GGA-PBEsol gives Heusler HfPd2Sn [Fm-3m] (+1.6% biaxial strain in the (001) plane) a lowest ω_opt(Γ) (< 0 if imaginary) of 91.71 cm^-1.

GGA-PBEsol predicts that ordered Li0.5Rb0.5NaSe [P4mm] has a lowest ω_opt(Γ) (< 0 if imaginary) of -94.20 cm^-1, an orientationally averaged electronic relative permittivity εr,∞ of 4.354 and a static refractive index n(0) averaged over directions of 2.087.

vdW-DF2 predicts that Al2NP [P3m1] has a lowest ω_opt(Γ) (< 0 if imaginary) of 95.16 cm^-1.

MACE-MPA-0 (machine-learned potential) gives intermetallic MoMnFeAl [P4mm] a lowest ω_opt(Γ) (< 0 if imaginary) of 136.4 cm^-1.

GGA-PBEsol gives InGa2N2As [Imm2] a lowest ω_opt(Γ) (< 0 if imaginary) of 62.05 cm^-1.

GGA-PBEsol predicts that gold bismuth fluoride (Au5BiF8) [C2/m] has a lowest ω_opt(Γ) (< 0 if imaginary) of -56.44 cm^-1.

r²SCAN gives Na2BiOF5 [I4mm] a lowest ω_opt(Γ) (< 0 if imaginary) of -102.3 cm^-1, an orientationally averaged electronic relative permittivity εr,∞ of 2.151 and a static refractive index n(0) averaged over directions of 1.467.

SevenNet-0 (machine-learned potential) predicts that CsLiSO4 [F-43m] has a lowest ω_opt(Γ) (< 0 if imaginary) of -28.36 cm^-1.